Calculated properties

NH3* → NH2* + H* on Ru(0001) already carrying 9.8 × 10¹⁴ CO/cm², 1.02 nm² cell by rev-vdW-DF2 → TS N···H distance (bond cleavage) 1.63 Å, magnitude of the imaginary frequency at the transition state in the rigid-slab approximation 1053 cm-1, net QTAIM charge on the adsorbate in the transition state -0.12 e, ZPE correction to the forward barrier -0.26 eV
surface reaction CNH2_ads → CNH_ads + H_ads on RuAl(110), Al/Ru termination by rev-vdW-DF2 → TS N···H distance (bond cleavage) 1.46 Å, magnitude of the imaginary frequency at the transition state in the rigid-slab approximation 1140 cm-1, net QTAIM charge on the adsorbate in the transition state -0.52 e, ZPE correction to the forward barrier -0.20 eV
dissociation of adsorbed (CH3)3CNH2 into adsorbed (CH3)3CNH and H on Mo(110) with 1.7 preadsorbed ethylbenzene molecules per nm², 1.75 nm² cell, PhEt: ethylbenzene by rev-vdW-DF2 (remark: the barrier may be too high, as the path starts above the reactants' lowest state; the layer rearranges into a higher form than its reference, and a lower one may exist; the search may have missed a lower arrangement of the layer) → TS N···H distance (bond cleavage) 1.32 Å, magnitude of the imaginary frequency at the transition state in the rigid-slab approximation 1281 cm-1, net QTAIM charge on the adsorbate in the transition state -0.39 e, ZPE correction to the forward barrier -0.20 eV